Simulation summary

Compound & System & Functional & Remark & Result \\
\hline
SiMe2(NMe2)2 adsorbed on amorphous SiO2 with 4.1 F per nm² & associative (non-dissociative) adsorption at 0.69 nm⁻² & RPBE-D3//r2SCAN+rVV10 & not checked against measurements; one small patch, and a learned potential made the glass; the surface is metastable, as it has a lower form & E$_{ad}$ (negative values indicate attraction to the surface) -0.65 eV \\
SiI2(CH3)2 adsorbed on Mo(110) & - & optB88-vdW//rev-vdW-DF2 & the same calculation in rev-vdW-DF2 missed its lab check; some starts fell apart, so it may be short-lived & adsorption energy, with more negative values meaning stronger binding -1.51 eV; formation energy referenced to gas-phase CH$_{4}$, SiH$_{4}$, HI and H$_{2}$ -2.69 eV \\
SiH3CH3 adsorbed on Si-terminated ZrSi2(021) (axes c < a < b) & - & r2SCAN+rVV10//rev-vdW-DF2 & the same calculation in rev-vdW-DF2 missed its lab check & adsorption energy, with more negative values meaning stronger binding -0.47 eV; formation energy E$_{f}$ with respect to gaseous CH$_{4}$, SiH$_{4}$ and H$_{2}$ -0.21 eV \\
H$_{2}$O on bare, buckled-dimer Si$_{0.5}$Ge$_{0.5}$(100) with p(2×2) periodicity & associative (non-dissociative) adsorption at 0.82 nm⁻² & r2SCAN+rVV10 & this method missed its lab check; one random arrangement of the alloy & E$_{ad}$ (negative values indicate attraction to the surface) -0.89 eV \\
SiCl3CH3 adsorbed on Si-terminated Mo3Si(110) & - & RPBE//rev-vdW-DF2 & the same calculation in rev-vdW-DF2 missed its lab check & adsorption energy, with more negative values meaning stronger binding 0.32 eV; formation energy referenced to gas-phase CH$_{4}$, SiH$_{4}$, HCl and H$_{2}$ -1.64 eV \\
SiH2Cl2 adsorbed on β-Si3N4(0001) with 6.0 NH2 and 6.0 NH per nm² & coverage 0.67 per nm², intact & HSE06-D3//r2SCAN+rVV10 & not checked against measurements & E$_{ad}$ (negative values indicate attraction to the surface) -0.66 eV \\
iPrOH adsorbed on bare cubic TaN(100), distorted & coverage 0.65 per nm², intact & rev-vdW-DF2 & the same calculation in r2SCAN+rVV10 missed its lab check; the thin slab distorts; the surface is metastable, as it has a lower form & E$_{ad}$ (negative values indicate attraction to the surface) -1.17 eV \\
SiMe3Cl adsorbed on bare anatase TiO2(101) & associative (non-dissociative) adsorption at 0.86 nm⁻² & RPA+rSE@PBEsol//r2SCAN+rVV10 & not checked against measurements; at best metastable, as a reacted form is lower in r2SCAN+rVV10 & E$_{ad}$ (negative values indicate attraction to the surface) -0.83 eV \\
ZrCl$_{4}$/monolayer MoS$_{2}$, freestanding & associative (non-dissociative) adsorption at 0.72 nm⁻² & RPA+rSE@PBEsol//r2SCAN+rVV10 & not checked against measurements & E$_{ad}$ (negative values indicate attraction to the surface) -0.47 eV \\
SiMe3(NHSiMe3) adsorbed on Si(100)-(2×1), with one Cl on each dimer atom & associative (non-dissociative) adsorption at 0.85 nm⁻² & rev-vdW-DF2//r2SCAN+rVV10 & not checked against measurements & E$_{ad}$ (negative values indicate attraction to the surface) -0.46 eV \\
HF/monolayer WS$_{2}$, freestanding & associative (non-dissociative) adsorption at 0.72 nm⁻² & RPA@PBEsol//r2SCAN+rVV10 & not checked against measurements & E$_{ad}$ (negative values indicate attraction to the surface) -0.07 eV \\
MoOI$_{4}$ on Si-terminated h-MoSi$_{2}$(10$\bar{1}$1) & - & RPBE//rev-vdW-DF2 & the same calculation in rev-vdW-DF2 missed its lab check & adsorption energy, with more negative values meaning stronger binding -1.82 eV; formation energy (reference phases: Mo(s), HI(g), H$_{2}$O(g), H$_{2}$(g)) -2.72 eV \\
SiF$_{3}$I on Si-terminated MnP-type RhSi(011), axes b < a < c & - & optB88-vdW//rev-vdW-DF2 & the same calculation in rev-vdW-DF2 missed its lab check & adsorption energy, with more negative values meaning stronger binding -0.52 eV; formation energy referenced to gas-phase HF, SiH$_{4}$, HI and H$_{2}$ -5.12 eV \\
CO2 adsorbed on Al/Ir-terminated IrAl(110) & - & rev-vdW-DF2 & this method missed its lab check & adsorption energy, with more negative values meaning stronger binding -0.51 eV; formation energy E$_{f}$ with respect to gaseous H$_{2}$O, CH$_{4}$ and H$_{2}$ 1.48 eV \\
SiH(CH$_{3}$)$_{3}$ adsorbed on the Ru (0001) facet & - & optB88-vdW//rev-vdW-DF2 & the same calculation in rev-vdW-DF2 missed its lab check & adsorption energy, with more negative values meaning stronger binding -0.51 eV; formation energy E$_{f}$ with respect to gaseous CH$_{4}$, SiH$_{4}$ and H$_{2}$ 0.17 eV \\
ZnMe2 adsorbed on bare RuAl(110) & associative (non-dissociative) adsorption at 1.00 nm⁻² & r2SCAN+rVV10 & this method missed its lab check; at best metastable, as a reacted form is lower in r2SCAN+rVV10 & E$_{ad}$ (negative values indicate attraction to the surface) -1.80 eV \\